Within DFT (PBEsol), AgSrBaAs (F-43m, no. 216) (remark: without LO-TO splitting) is found to have a highest-frequency Γ mode without LO–TO splitting of 108 1/cm.

Within PET-OMat-S (machine-learned potential), ZnCs2ClI3 (Immm, no. 71) (remark: without LO-TO splitting) is found to have a highest-frequency Γ mode without LO–TO splitting of 135 1/cm.